DFT results

* P substituting for Ni at the (011) twin boundary in MnP-type NiSi, substituting on the most open Ni site, one solute atom per 0.66 nm²: r2SCAN (remark: not checked against measurements) segregation energy from a substitutional site in bulk NiSi (negative if bound) -0.09 eV